Simulation summary

We ran r2SCAN on AgRhLa3 (space group #63) and found that its colour CIELAB (L*) is 78, its colour CIELAB (a*) is 4, its colour CIELAB (b*) is 6 and its colour CIELAB (C*) is 8.